Within LAK on r2SCAN geometries, a Zn atom (bonded to 4 O; 2.96 Å from the defect) at an O vacancy (charge 0; the missing O was bonded to 1 In and 3 Zn; nearest metals Zn at 1.7 Å, In at 2.4 Å, Zn at 2.4 Å, Zn at 2.7 Å and Zn at 3.0 Å) in a-InZnO (In:Zn = 1:2) (remark: such values missed their lab check; a learned potential made the glass) is found to have a ⁶⁷Zn NMR quadrupolar coupling parameter C_Q of 23.0 MHz.
Within HSE06, Cu on Zr's site in ZrSiO4 in I41/amd (remark: this method missed its lab check) is found to have a highest thermodynamically stable charge state of 1 e and a lowest thermodynamically stable charge state of -3 e.
A surface Al atom (bonded to 3 N, and to B of the adsorbate; level with the adsorbate-free surface's top heavy atom) beside reacted B2H6 (rearranged) on bare, unpassivated (101̄0) AlN (surface coverage 1.08 nm⁻²) was studied in r2SCAN ΔSCF on r2SCAN+rVV10 geometries (remark: its lab check passed, but had no case like this; its calibration, in a metal, may not carry over; other products may be lower), where its BE(Al 2p3/2) relative to E_vac of the surface prior to adsorption (single-line experimental calibration) equals 78.95 eV.
An O atom (of a hydroxyl; neighbours Zn at 1.91 Å (which has 4 O), Zn at 2.01 Å (4 O), Zn at 2.09 Å (5 O); H at 0.993 Å; 0.99 Å from the defect) at interstitial H (charge +1; as a hydroxyl; nearest metals Ga at 2.3 Å, Zn at 2.4 Å, Zn at 2.4 Å, Ga at 2.7 Å and Zn at 2.7 Å) in In-Ga-Zn oxide (amorphous, 1:3:2 metal atomic ratio) (broadening width 1 eV, energies corrected to reproduce the experimental peak in ZnO) was studied in LAK with a full core hole on r2SCAN geometries (remark: such values missed their lab check; a learned potential made the glass), where its E_onset (O K-edge, σ = 0.25 Mb) equals 533.99 eV, its absorption-weighted mean photon energy ⟨E⟩ at the O K edge from 528 to 548 eV equals 540.06 eV, its X-ray absorption peak energy E_p (O K edge, 1st of 2 peaks) equals 539.8 eV and its O K-edge photoabsorption peak location (no. 2 of 2) equals 547.1 eV.
Within RPBE//r2SCAN+rVV10, the etch step (*F)(*PH)GaF2 → the surface without it + GaF3(g) (GaF3 leaving; once the site has reacted with 3 HF) on unpassivated GaP(110) surface (1.25 nm² surface cell) (remark: not checked against measurements; it's only for a move to another site; the saddle may be that of another motion) is found to have an E_act of 0.66 eV, an activation energy of the reverse reaction, measured from the adsorbed products of 0.62 eV and an overall energy barrier, desorption included (largest energy rise from any state to any later state) of 1.17 eV.
Pd on Si's site in beta-Si3N4 in P63/m (charge -1, spin 3/2, about Cs symmetry, nucleus: Si with 4 N at 1.68 to 1.75 Å, 2.96 Å from the atom with the most spin) was studied in HSE06 (remark: the ground state is unsure; the isotropic part lacks core polarization), where its ²⁹Si A-tensor principal component of least magnitude equals 1.64 MHz, its median-magnitude eigenvalue of A(²⁹Si) equals 1.93 MHz and its ²⁹Si HF tensor principal value A_ii (largest in magnitude) equals 2.98 MHz.
the F dopant at the O site of amorphous In-Ga-O with cation ratio In:Ga = 1:2 (first shell of the O site before the defect is introduced: Ga at 1.84 Å, In at 2.11 and 2.19 Å) was studied in HSE06 (remark: a learned potential made the glass; not checked against measurements; one site in one model), where its Fermi level, counted upwards from the conduction band minimum, at which the ion takes two electrons and parts into a neutral O vacancy and a distant ion (charge +1) equals 0.29 eV.
Within PBEsol ΔSCF on r2SCAN+rVV10 geometries, an O atom (bonded to C; O-C 1.15 Å; one of 2 alike) of intact adsorbed Mo(CO)6 on clean (001) face of TiSi₂ in the C54 structure (surface coverage 0.64 nm⁻²) (remark: not checked against measurements; the thin slab distorts; the surface is metastable, as it has a lower form; at best metastable, as a reacted form is lower; a charge-transfer final state, so the main line may lie higher) is found to have an O 1s XPS chemical shift (work function of the adsorbate-free surface added) from O bound to C in gas-phase molybdenum hexacarbonyl of -3.21 eV.
O vacancy near the amorphous ZrO₂/amorphous Al₂O₃ interface (5.4 Å into the amorphous ZrO2 from interface 1, total charge +2, reaction: H in the O vacancy + H on a nearby anion → the vacancy + H2) was studied in HSE06 + transition-state theory with a kT/h prefactor (remark: one path at one site in one model; not checked against measurements), where its base-10 logarithm of the zero-point-corrected forward rate in s⁻¹ at 125 °C equals 7.9, its base-10 logarithm of the zero-point-corrected forward rate in s⁻¹ at 400 °C equals 10.2, its log10 of the reverse-reaction rate per second with zero-point vibrational energy correction, 125 °C equals 7.1 and its log10 of the reverse-reaction rate per second with zero-point vibrational energy correction, 400 °C equals 9.7.
Within transition-state theory on r2SCAN+rVV10, the reaction O-H* + AlEt3 → O-AlEt2* + C2H6 (first ligand exchange) on a-InGaZnO₄ surface with an areal OH density of 6.9 × 10¹⁴ cm⁻² (1.16 nm² supercell) (remark: this method missed its lab check on barriers; one patch of a glass that a learned potential made) is found to have a lg(k/s⁻¹) for passage over the barrier from the adsorbed state at 100 °C of 8.0, a lg(k/s⁻¹) for passage over the barrier from the adsorbed state at 200 °C of 9.0, a lg(k/s⁻¹) for passage over the barrier from the adsorbed state at 300 °C of 9.6 and a lg(k/s⁻¹) for passage over the barrier from the adsorbed state at 400 °C of 10.0.
Within r2SCAN, an O atom (bonded to 3 In and 1 Zn; 2.99 Å from the defect) at an O vacancy holding one H (charge +1; as H on metal; the missing O was bonded to 4 In; nearest metals In at 2.0 Å, In at 2.4 Å, In at 2.5 Å, In at 2.7 Å and Zn at 3.1 Å) in a-InZnO (In:Zn = 5:1) (remark: not checked against measurements; a learned potential made the glass; without the cell's charged background, about 0.2 eV higher per unit of positive charge; with the core hole its sign may differ) is found to have an initial-state O 1s binding energy relative to the average for oxygen in the defect-free film of 0.21 eV and an O 1s binding energy shift in the initial-state approximation, relative to the same atom without the defect of 0.17 eV.
The band of the Hf-O stretch of O bonded to three Hf and Mo (mixed with the Mo-O stretch of O bonded to three Hf and Mo; one mode per cell) at the reacting site after the step MoCl5 → MoCl4* + Cl* on bare (1̄11) surface of monoclinic HfO₂ (cell area 1.3 nm²) was studied in r2SCAN+rVV10 (remark: the product may have lower forms), where its average length of the stretching bonds equals 2.122 Å and its Cartesian force constant of the bonded pair projected onto the bond axis equals 6.0 eV/Å².
Within optB88-vdW//rev-vdW-DF2, Ni(CH3N(CH2)CH2CH2N(CH3)CH3)Cl2 adsorbed on Al-terminated NiAl(100) (remark: the same calculation in rev-vdW-DF2 missed its lab check) is found to have a reaction energy of formation from solid nickel and the gases CH₄, NH₃, HCl and H₂ of -0.78 eV.
A surface Zn atom (bonded to 3 O, and to F of the adsorbate; level with the adsorbate-free surface's top heavy atom) beside reacted ClF3 (split into ClF2 (on O and Zn) and F (on Zn)) on bare wurtzite ZnO(10-10) (coverage 0.75 per nm²) was studied in PBEsol ΔSCF on r2SCAN+rVV10 geometries (remark: its lab check passed, but had no case like this; its calibration, in a metal, may not carry over; other products may be lower), where its BE(Zn 2p3/2) relative to E_vac of the surface prior to adsorption (single-line experimental calibration) equals 1026.18 eV.
Within CCSD(T)//ωB97X-D3(BJ), the gas-phase dissociative electron attachment e⁻ + TaCl4(SMe) → TaCl3(SMe) + Cl⁻ (remark: not checked against measurements) is found to have a thermochemical onset at 0 K of 0.11 eV.
Within rev-vdW-DF2 on r2SCAN+rVV10 geometries, the reaction Zn-O + H2O → Zn-OH + H-O of one molecule with one Zn-O bond in ZnSnO₃ in the amorphous state (single representative site, r(Zn–O) = 1.99 Å, 4 O on the attacked Zn, 4 Zn on the leaving O, angles to the bond 90°/109°/113°) (remark: the same calculation in r2SCAN+rVV10 missed its lab check on reaction energies; a learned potential made the glass; other bonds change too; the search is unsure in glasses with a metal; the energy may include a settling of the glass; the search may have missed a lower form) is found to have a product-state energy with the free molecule plus empty glass as the zero of energy (negative = more stable) of 1.59 eV.
Within RPBE on rescaled r2SCAN geometries, a freestanding [001]-oriented nanowire, 0.93 nm in diameter, of palladium monosilicide (PdSi) in Pnma (modeled as a periodic Pd₁₄Si₁₄ cell of 28 atoms) (remark: partly reconstructed from the ideal cut) is found to have a N(E_F) of 0.212 states/(eV atom).
Within DD-r2SCAN, a Sn-for-Si substitution adjacent to a C-for-O substitution (SnSi–CO) in α-quartz silica in P3₂21 (most stable configuration of each charge state) (remark: the supercell may bias an open shell's anisotropy; not checked against measurements) is found to have a lowest eigenvalue of the elastic dipole tensor in charge state -1, with the Fermi level at the VBM (positive for lattice expansion) of 1.6 eV, an intermediate principal value of the elastic dipole tensor (positive = expansive) for charge state -1, Fermi level at the VBM of 4.4 eV and a maximum principal elastic dipole, charge -1, E_F − E_VBM = 0 (positive for expansion) of 11.5 eV.
platinum silicide (PtSi) in Pnma (MnP-type, b < a < c, uniaxial tension along [100], all other stress components relaxed) was studied in r2SCAN (remark: in r2SCAN the structure is unstable, or nearly so, even before it's strained), where its transverse strain perpendicular to the loading direction and to [010] at 1% tensile strain equals -0.2 %, its transverse strain perpendicular to the loading direction and to [010] at 2.5% tensile strain equals -0.5 %, its transverse strain perpendicular to the loading direction and to [010] at 5% tensile strain equals -0.9 %, its transverse strain perpendicular to the loading direction and to [010] at 7.5% tensile strain equals -1.3 %, its transverse strain perpendicular to the loading direction and to [010] at 10% tensile strain equals -1.5 % and its transverse strain perpendicular to the loading direction and to [010] at 11.5% tensile strain equals -1.6 %.
Within PBEsol on r2SCAN geometries, Rh on Mo's site in MoSi2 in I4/mmm (remark: not checked against measurements; may not be converged with the cell's size) is found to have a solution energy of Rh relative to bulk Rh and bulk Mo of 1.04 eV.
the aqueous equilibrium [Rh(H2O)6]³⁺ + NH3 ⇌ [Rh(NH3)(H2O)5]³⁺ + H2O was studied in ωB97M-V/SMD//B3LYP-D4 with 12 explicit outer waters plus a DLPNO-CCSD(T) correction found without them (remark: the same calculation in ωB97M-V/SMD missed its lab check; the method's mean absolute error on like measurements is 2.3 log units), where its log10 of the stability constant at 25 °C equals 13.2.
The etch step H2O2(g) → H2O (near the surface, with no covalent bond to it) + O (on the site's own Si and its neighbour Si), with the surface's Si-Si (the named bond) parted (the first reaction of H2O2 near the Si-Si chain bond of (*Si)(*SiH)2SiH) on (110)-oriented silicon in which every top surface atom carries one H atom (1.25 nm² surface cell) was studied in r2SCAN+rVV10 (remark: its k-points omit Γ, so the gap may be too wide), where its highest occupied level of the slab relative to the vacuum level before reaction equals -5.31 eV and its E_LUMO − E_vac of the slab before reaction equals -3.23 eV.
polar o-HfO₂ with 6.25% of the cations replaced by Ba and 3.12% of the O sites left vacant as compensation ((001)-oriented film at +2% biaxial strain, single Hf₃₀Ba₂O₆₂ special quasirandom structure, lowest unconstrained polarization-switching path found for 32 formula units) was studied in HSE06 on r2SCAN+rVV10 geometries, where its computed bandgap energy (at the transition state) equals 5.90 eV.
the reaction O2* → 2 O* on Si-terminated Mo3Si(110) precovered with 17.0 O per nm² (surface cell area 1.35 nm²) was studied in harmonic transition-state theory on RPBE//rev-vdW-DF2 (remark: the surface itself rearranges; the layer rearranges into a lower form than its reference; an adsorbed state may be short-lived; it may split as it lands; the layer has a lower arrangement that the search missed; counts from the reactant's rearranged layer; the search may have missed a lower arrangement of the layer; may include a further rebuilding of the surface), where its log10 k_f(200 °C) in s⁻¹ equals 6.5, its log10 k_f(300 °C) in s⁻¹ equals 7.6 and its log10 k_f(400 °C) in s⁻¹ equals 8.4.
Within HSE06, Cd on Ga's site next to In on Ga's site in wurtzite GaN in P63mc (charge +1, spin 1, about C1 symmetry, nucleus: Ga with 4 N at 1.94 Å, 3.9 Å from the atom with the most spin) (remark: the isotropic part lacks core polarization) is found to have a principal value of A(⁶⁹Ga) closest to zero of -44.9 MHz, a middle principal value of A(⁶⁹Ga) by magnitude of -48.3 MHz and a largest-magnitude principal value of the ⁶⁹Ga hyperfine tensor of -49.0 MHz.
Within r2SCAN, substitutional O adjacent to substitutional O (OC–OC) in cubic diamond (carbon) (charge -2, C2h symmetry, atom: one of the defect's two O, with 2 C as neighbours) is found to have an angle between two O–C bonds at the central oxygen atom of 129 °.
Within r2SCAN, the bound F–vacancy pair, with the vacancy on the Ti site, in pentatitanium trisilicide (Ti₅Si₃) in P6₃/mcm (lowest in energy of the symmetry-distinct Ti sites, F–Ti coordination number 5) is found to have a Bader charge on F of -0.85 e and a V_Bader(F) of 10.8 Å3.
Within binary-encounter-Bethe (BEB) theory on G0W0 levels//ωB97X-D3(BJ), gaseous TiCl3(NMe2) (name: trichloro(dimethylamido)titanium) (remark: not checked against measurements) is found to have a peak total electron-impact ionisation cross-section of 21.9 Å² and a position of the maximum in the electron ionisation cross-section of 72 eV.
Within HSE06 on r2SCAN geometries, an O atom (bonded to 3 In; 3.44 Å from the defect) at an O vacancy (charge +2; the missing O was bonded to 3 In; nearest metals In at 2.2 Å, In at 2.4 Å, In at 2.6 Å, In at 3.0 Å and In at 3.4 Å) in In₂O₃ in the amorphous state (remark: such values missed their lab check; a learned potential made the glass) is found to have a ¹⁷O quadrupole coupling constant (C_Q) of 4.28 MHz.
Within r2SCAN, a Si vacancy adjacent to an Al-for-Si substitution (VSi–AlSi) in 4H-silicon carbide in P6₃mc (one Si(h) and one Si(k) site, total magnetic moment 1 μB in charge state 0 and 2 μB in charge state -1, metastable configuration for charge 0) (remark: the same atoms are lower as another defect; may be a broken-symmetry spin state; the spin is unsure; the pair isn't bound at some charges; such values missed their lab check) is found to have an emission FWHM at 0 K for electron capture in charge state 0 of 0.30 eV.
An O atom (bonded to 2 Ga and 2 Zn; 2.68 Å from the defect) at an O vacancy (charge 0; the missing O was bonded to 1 In and 2 Ga; nearest metals Ga at 1.6 Å, In at 1.7 Å, Ga at 2.2 Å, Zn at 2.9 Å and In at 3.1 Å) in In-Ga-Zn oxide (amorphous, 2:3:1 metal atomic ratio) was studied in r2SCAN (remark: such values missed their lab check; a learned potential made the glass), where its ¹⁷O quadrupole coupling constant (C_Q) equals 2.89 MHz and its EFG asymmetry parameter η equals 0.78.
Within r2SCAN, a Cl-for-S substitution (ClS) in zincblende zinc sulfide in F4̄3m (charge state +1) (remark: such values missed their lab check, which had only other elements) is found to have a Zn 2p core-electron binding energy shift ΔCEBE referenced to defect-free bulk (initial-state model, mean of 4 atoms at a distance of 2.6 Å from the defect centre) of 0.68 eV and a S 2p core-electron binding energy shift ΔCEBE referenced to defect-free bulk (initial-state model, mean of 12 atoms at a distance of 3.8 Å from the defect centre) of 0.44 eV.